DFT results

crystal & system & method & remark & shortest bond length O-Hf [Å] & longest bond length O-Hf [Å] & bond length O-B (to the adsorbate) [Å] \\
\hline
amorphous HfO$_{2}$ with 6.7 F atoms/nm² & surface O atom (bonded to 3 Hf, and to B of the adsorbate; 2.7 Å below the adsorbate-free surface's top heavy atom) beside intact adsorbed BF3, adsorbed at a surface density of 0.84 × 10¹⁴ per cm² & r2SCAN+rVV10 & one small patch, and a learned potential made the glass; the surface is metastable, as it has a lower form & 2.21 & 2.34 & 1.46 \\